{"formula": "ordered Mg0.5Zn0.5Ag", "sg": "Fm-3m", "xc": "RPBE + Boltzmann transport with electron-phonon scattering", "remark": "the same calculation in r2SCAN missed its lab check", "phonon-limited electrical resistivity at 295 K [μΩ·cm]": 5.68, "electron mean free path at 295 K, ρλ/ρph [nm]": 16.1}
{"formula": "clean W(110)", "case": "C atom (in CO; bonded to O, and to 3 W of the surface) of reacted tricarbonyl(2,3-dimethylbutadiene)ruthenium (split into C8H10O2Ru (on W) and CO (on W)), at a coverage of 0.88/nm²", "xc": "r2SCAN+rVV10", "remark": "other products may be lower", "C-O bond distance [angstrom]": 1.18, "minimum C–W bond distance to the substrate [angstrom]": 2.01, "max. C-W bond length (adsorbate-substrate) [angstrom]": 2.58, "height h above the top non-H atom of the adsorbate-free slab [angstrom]": 1.7}
{"formula": "bare Cu(111)", "case": "(cyclopentadienyl)tris(dimethylamido)hafnium adsorbed on a full inhibitor layer of pyridine (bound by pyridine → C5H4N* + ½ H2; 4.7 per nm²), less one molecule per cell,, 1.48 nm² cell, gas at 10 Pa", "xc": "transition-state theory on optB88-vdW//r2SCAN+rVV10", "remark": "not checked against measurements; with estimated vibrations", "log10(equilibrium coverage) of the molecularly adsorbed species at 250 °C, as a fraction of sites and with reactions neglected": -5.4}
{"formula": "wurtzite GaN", "sg": "P63mc", "case": "substitutional bromine impurity at the nitrogen site", "xc": "DD-RSH-CAM + a hydrogenic model with r2SCAN's band mass", "ε(2+/+) − Ev [eV]": 3.52, "Ec − ε(2+/+) [eV]": 0.11, "ε(+/0) − Ev [eV]": 3.61, "Ec − ε(+/0) [eV]": 0.03}